Si, Au interstitial defect, defect charge of +1 / r2SCAN / distance from Au to Si (the 6 nearest Si): 2.45 Å